DFT results

crystal & symmetry & case & method & remark & result & experimental value \\
\hline
O6PbSr2Ti & I4/m, #87 & - & DFT (PBEsol) & - & electron effective mass 0.39 m0 & - \\
cristobalite-type AlO4P & I-4, #82 & - & r2SCAN meta-GGA & - & bulk modulus K 21 GPa & AlO4P (berlinite, P3121): bulk modulus = 29.3 GPa (298 K, adiabatic, constant electric field) \\
Ca2CuFeO4 & P4/mmm, #123 & under biaxial strain of +1.2% in the (001) plane & rigid-ion Morse (force field) & doubtful: it relaxed to a cell whose proportions differ from the given one's by over 8% & energy difference ΔE with respect to the unstrained lattice 5.030 meV/atom; mean in-plane normal stress in the tension-positive convention 5.815 GPa & - \\
IIn & Fm-3m, #225 & - & PET-OMAD-S (machine-learned potential) & - & energy relative to the Cmcm phase 41.60 meV/atom & - \\